Computed values

GGA-PBE gives a (11-20) slab of scandium sesquioxide (R-3) (5.4-Å-thick slab) an ionization potential of 5.60 eV. PBE+D3(BJ) predicts that an ultrathin sheet of WMoS3Se (Cm) (2 monolayers) (remark: doubtful) has an ionization potential of 5.60 eV. GGA-PBEsol gives a (10-11) slab of carbon (R-3) (hydrogen-terminated film, 7.1 Å thick) an ionization potential of 4.12 eV. SCAN predicts that a neutral sulfur-on-selenium antisite (S_Se) in a sheet of Ge2SSe (32 atoms/cell) has an ionization potential of 4.92 eV. r2SCAN meta-GGA gives a (11-20) slab of TaWN2 (P3m1) (6.1-Å-thick slab) an ionization potential of 3.84 eV. r²SCAN+rVV10 gives a sheet of r-BN (R3m) (4 layers) (remark: doubtful) an ionization potential of 5.73 eV. DFT-LDA predicts that a (100) slab of GaAl2PAs2 (Imm2) (8.0-Å-thick slab) has an ionization potential of 5.46 eV. GGA-PBEsol gives the (100) surface of rutile GeO2 (P42/mnm) (13.3 Å film) an ionization potential of 8.29 eV. GGA-PBEsol gives a (010) slab of m-lithium zirconium oxide (4.5-Å-thick slab) an ionization potential of 4.61 eV. HSE06@PBE predicts that a (10-10) slab of rubidium hexafluorostannate(IV) (P-3m1) (16.1-Å-thick slab) has an ionization potential of 9.27 eV. GGA-PBEsol gives a (110) slab of scandium orthotantalate (I41md) (4.8-Å-thick slab) an ionization potential of 7.98 eV. r2SCAN meta-GGA predicts that the (11-20) surface of In2NSb (R3m) (3.9 Å film) has an ionization potential of 5.15 eV. DFT-LDA predicts that a (10-10) slab of Al5InN6 (P31m) (4.8-Å-thick slab) has an ionization potential of 5.83 eV. DFT-LDA predicts that a (001) slab of wolframite indium orthotantalate (10.4-Å-thick slab) has an ionization potential of 7.06 eV. HSE06@PBE predicts that a (111) slab of antifluorite dilithium sulfide (Fm-3m) (16.4-Å-thick slab) has an ionization potential of 5.29 eV. GGA-PBEsol gives a (11-20) slab of wurtzite aluminium antimonide (6.5-Å-thick slab) an ionization potential of 5.13 eV. Measurements on AlSb (phase not stated) find an ionisation energy of 5.22 eV (photothreshold).